Simulation summary

Formula  Space group  Functional  Remark  Electron band mass [m_0]
cesium strontium vanadium oxide (Cs2SrV4O12)  P4/mmm  PBE+U  doubtful  2.63
bismuth orthoniobate  P-4m2  r²SCAN  doubtful  0.73
rubidium silver oxide (RbAgO)  P4/nmm  PBE+D3(BJ)  -  0.68
SiCO4  P21  WC  -  0.82